With DFT (PBEsol), we obtain for Ruddlesden-Popper Ca3Hf2O7 ((001) film at +2% biaxial strain, space group Cmc21, the ideal Ruddlesden-Popper cell's axes a ≤ b) (remark: the same calculation in PBEsol on the r2SCAN+rVV10 structure missed its lab check) an optical permittivity along a of 4.22, an optical permittivity along b of 4.22 and an optical permittivity along c of 4.11. With PBEsol on r2SCAN+rVV10 geometries, we obtain for a rutile-based superlattice of TiO2 and SnO2 layered parallel to the (001) plane (7 and 1 cation planes in turn, stress-free, space group Pmna, the ideal rutile cell's axes a ≤ b) (remark: this method missed its lab check) an optical permittivity along a of 6.80, an optical permittivity along b of 6.80 and an optical permittivity along c of 8.00.